Calculations on perovskite SrTiO3 ((111) film at -0.5% biaxial strain, space group P-1, pseudocubic axes a ≤ b ≤ c, single domain at 0 K and fixed strain) with r2SCAN+rVV10 with PBEsol's Born charges and ε∞ (remark: this method missed its lab check; a very soft mode makes the permittivity uncertain normal to the film; functionals disagree over twofold along one direction; functionals disagree on whether it's polar; its symmetry isn't settled; omits the quantum motion that keeps real SrTiO3 non-polar) yield a lower bound on the mean static permittivity of 1700, a lower bound on the static permittivity normal to the film of 2300, a lower bound on the static permittivity along a of 1800, a lower bound on the static permittivity along b of 1900 and a lower bound on the static permittivity along c of 1400.
Calculations on perovskite SrTiO3 with 2 Zr for Ti in 8 formula units (one quasi-random cell, stress-free, space group Cmc21, pseudocubic axes a ≤ b ≤ c, single domain at 0 K and fixed strain) with DFT (LDA) (remark: the same calculation in r2SCAN+rVV10 missed its lab check; a very soft mode makes the permittivity uncertain along one axis; functionals disagree over twofold along one direction; the cell is polar, so this may be a frozen ferroelectric's response; its symmetry isn't settled; omits the quantum motion that keeps real SrTiO3 non-polar) yield a lower bound on the mean static permittivity of 410, a lower bound on the static permittivity along a of 580, a lower bound on the static permittivity along b of 580 and a static permittivity parallel to the c axis of 59.2.
Calculations on perovskite CaTiO3 ((001) film clamped to the lattice of SrVO3, space group P21/m, pseudocubic axes a ≤ b, single domain at 0 K and fixed strain) with DFT (PBEsol) (remark: the same calculation in r2SCAN+rVV10 missed its lab check; a very soft mode makes the permittivity uncertain normal to the film; functionals disagree over twofold along one direction; its symmetry isn't settled; r2SCAN+rVV10 overestimates undoped CaTiO3's permittivity) yield a lower bound on the mean static permittivity of 1700, a static relative permittivity along the film normal of 1100, an a-axis static dielectric constant of 4460, a lower bound on the static permittivity along b of 3000 and a static permittivity parallel to the c axis of 1070.
Calculations on Dy/F co-substituted rutile TiO2 (1 Ti-site Dy and 1 O-site F per 8 f.u.) (clamped single-domain crystal at 0 K, lowest-energy atomic arrangement found, optimized at zero stress, space group Cm, referred to ideal rutile axes a ≤ b) with DFT (LDA) (remark: the same calculation in r2SCAN+rVV10 missed its lab check; a very soft mode makes the permittivity uncertain along one axis; the cell is polar, so this may be a frozen ferroelectric's response; its symmetry isn't settled; undoped rutile TiO2 comes out much too soft) yield a lower bound on the mean static permittivity of 68, a lower bound on the static permittivity along a of 71, a lower bound on the static permittivity along b of 71 and a static permittivity parallel to the c axis of 63.0.
With DFT (PBEsol), we obtain for a rutile TiO2 supercell (16 formula units) with 1 Ga and 1 Ta substituting for Ti atoms (lowest arrangement found, stress-free, space group Fmmm, the ideal rutile cell's axes a ≤ b, single domain at 0 K and fixed strain) (remark: the same calculation in r2SCAN+rVV10 missed its lab check; a very soft mode makes the permittivity uncertain along one axis; functionals disagree over twofold along one direction; its symmetry isn't settled; undoped rutile TiO2 comes out much too soft) a lower bound on the mean static permittivity of 1100, a lower bound on the static permittivity along a of 1100, a lower bound on the static permittivity along b of 1100 and a static permittivity parallel to the c axis of 1950.